Q: What does r²SCAN with HSE06 band edges give for NbPd$_{3}$/3C-SiC(001) (remark: this method failed its lab check)?
A: The Schottky barrier Φ$_{n}$ is 0.73 eV and the Schottky barrier Φ$_{p}$ is 1.49 eV.

Task: estimate the r²SCAN+rVV10 with HSE06 band edges result for cubic LaPd$_{3}$(100)/rhombohedral AgInO$_{2}$(01$\bar{1}$2) (remark: this method failed a lab check: a barrier's change between two metals on one substrate).
Answer: Schottky barrier Φ$_{n}$ -0.39 eV and Schottky barrier Φ$_{p}$ 2.01 eV

Task: estimate the r²SCAN+rVV10 result for monolayer MoSe2 on Cu(111).
Answer: work of adhesion W$_{adh}$ for rigid separation 0.913 J m⁻², vertical separation d$_{z}$ at the interface 2.485 angstrom, contact work function 4.958 eV and vacuum level change (sheet-covered minus bare surface) -0.573 eV

Task: estimate the a dielectric-dependent hybrid + SOC result for the β-Ga$_{1.5}$Al$_{0.5}$O$_{3}$/β-Al$_{1.25}$In$_{0.25}$Ga$_{0.5}$O$_{3}$ heterojunction (substrate: β-Al$_{1.25}$In$_{0.25}$Ga$_{0.5}$O$_{3}$($\bar{2}$01)) (remark: this method failed a lab check: barrier for holes).
Answer: hole barrier from β-Ga1.5Al0.5O3 into β-Al1.25In0.25Ga0.5O3 0.058 eV

Task: estimate the r²SCAN result for SrSi/AlN(0001).
Answer: interface energy 1.58 J m⁻²

Q: What does r²SCAN+rVV10 with HSE06 band edges give for P63/mmc MoSe2(0001) on P-3m1 MgAl2C2(0001)?
A: The hole barrier from MoSe$_{2}$ into MgAl$_{2}$C$_{2}$ is -0.75 eV and the electron barrier from MgAl$_{2}$C$_{2}$ into MoSe$_{2}$ is -1.88 eV.

Q: What does r²SCAN with HSE06 band edges give for Ti$_{2}$Cu$_{3}$/Si(111) (remark: this method failed its lab check)?
A: The Schottky barrier Φ$_{n}$ is 0.38 eV and the Schottky barrier Φ$_{p}$ is 0.74 eV.

Q: What does r²SCAN with HSE06 band edges give for the Sc$_{3}$Mo–HfO$_{2}$ interface (remark: a learned potential made the glass; doubtful)?
A: The Schottky barrier Φ$_{p}$ is 4.535 eV.